O vacancy with added S near the amorphous Al2O3/amorphous In3GaZn2O8 interface, 0.4 Å into the a-In3GaZn2O8 from interface 1 by r2SCAN (remark: one site in one model; one charge is only metastable; the glass itself may hold the carrier; the passivant doesn't stay bonded at the defect; includes a wider rearrangement of the stack; an unsure charge correction; the same calculation in HSE06 missed its lab check) -> transition level above valence band of amorphous In3GaZn2O8 (+4/+3) 1.46 eV
O vacancy with added H near the amorphous HfO2/amorphous In3GaZn2O8 interface, 0.8 Å into the a-HfO2 from interface 1 by HISS (remark: one site in one model; one charge is only metastable; the passivant doesn't stay bonded at the defect; the defect moves or rebonds away from this site; the same calculation in HSE06 missed its lab check) -> transition level above valence band of amorphous In3GaZn2O8 (+3/+1) 3.25 eV